First-principles data

We ran PBE on orthorhombic CoPdPbBi intermetallic [Amm2] and found that its calculated E_g sampled on the k-grid (possibly larger than the full-zone gap, set to 0 when less than 0.1 eV) is 0.00 eV.
We ran HSE06 on trigonal ordered AlAs₀.₅Sb₀.₅ [P3m1] and found that its calculated minimum direct band gap is 1.238 eV.
When monoclinic Al₂As₂GaP [Cm] is calculated with PBEsol, the calculated density is 3.834 g cm⁻³, the mean nearest-neighbour distance is 2.396 Å, the lattice parameter a is 13.14 Å, the lattice parameter b is 3.963 Å, the lattice parameter c is 5.599 Å and the interaxial angle β in the conventional cell is 115.2 deg.
We ran GW (G₀W₀@PBE) on HfGeO4 [I-4m2] and found that its calculated minimum direct band gap is 5.604 eV.